Q: What does RPBE on r²SCAN geometries give for Pt on W's site in amorphous Ni55W45 (mean over sites) (remark: the same calculation in r2SCAN missed its lab check; a learned potential made the glass; only 1 site gave a value; sites were chosen for an easy hop of the host's atom)?
A: The activation energy of the vacancy hop relative to W's own (barrier difference less binding) is -0.61 eV.